Computed values

[revTPSS] Ru3Ir in P63/mmc (remark: doubtful: it includes the strain energy of another functional's geometry): energy of mixing from Ru and Ir in the P63/mmc structure = -77.07 meV/atom
[RPA@r²SCAN] RuIr in C2/m: energy of mixing from Ru and Ir in the P63/mmc structure = -77.04 meV/atom